YSc2Rh3 (P4/mmm), Ir substituting for Rh (13-fold site), 1 in 12 by DFT (LDA) (remark: doubtful: it includes the strain energy of another functional's geometry) -> substitutional energy -0.04 eV
Ta8Nb3 (1 1 0) (C2/m), thickness t = 4.4 Å by DFT-HSE06 -> WF 4.11 eV
SrMg2PtSi (I4mm), (100) surface, 8.8 Å film by SCAN+rVV10 -> N(E) within ~0.2 eV of E_F 0.460 states/eV per atom
In7N6As (P1) by DFT-r2SCAN -> a-axis lattice constant 3.611 Å, b lattice parameter 8.124 Å, lattice parameter c 8.948 Å
LuCuO3 (R-3c) by BEEF-vdW -> ΔE_f -1.93 eV atom⁻¹
Pt8Al (I4/mmm), (100) surface, 8.3 Å film by SG4 -> N(E) within ~0.2 eV of E_F 1.258 states/eV per atom
Y2CoNiB2N2 (P-4m2), Zn substituting for Co, 1 in 4 by DFT-HSE06 -> N(E) within ~0.4 eV of E_F 0.260 states/eV per atom
ZrTiTe4 (P2/m), In on the Zr site, sublattice concentration 1/4 by OFR2 -> N(E) within ~0.4 eV of E_F 0.405 states/eV per atom
Be3HgTeS3 (R3m) by DFT-r2SCAN -> orientationally averaged effective hole mass (harmonic average) 0.348 m_0, VRH shear modulus G 35.59 GPa, E_Hill 91.67 GPa, mixing energy relative to Be3HgTe4 and Be3HgS4 in the P-43m structure 63.38 meV atom⁻¹, Poisson's ratio ν_H in the Hill approximation 0.288, polycrystalline P-wave velocity 4.928 km/s
Mn3Fe2Co2 (R-3m) by DFT-r2SCAN -> volume 10.1 Å^3/atom
CsCl-type RhZn (1 1 0), thickness t = 18.9 Å by v2-sregTM -> WF 4.91 eV
BaAuZn2Ge (I4mm), neutral Ba vacancy, 25-atom cell, from the pure elements by DFT-HSE06 (remark: doubtful: it includes the strain energy of another functional's geometry) -> formation energy 3.24 eV
Sn3S4Se2, 2D sheet by DFT-r2SCAN (remark: doubtful) -> electron affinity χ 5.08 eV
ZrPdSn (P6_3/mmc) by vdW-DF -> N(E) within ~0.2 eV of E_F 0.697 states/eV per atom
HfTaC2 (P4/nmm) by DFT (LDA) -> theoretical electronic band gap 0.00 eV
SrY2Sn9 (P4/mmm) by DFT-r2SCAN -> a-axis lattice constant 4.798 Å, lattice parameter c 13.94 Å